Calculated properties

formula; space group; functional; interband ε2 (3 eV); interband ε2 (5 eV)
AuMg2Ba; Cmcm; r2SCAN; 5.4; 3.9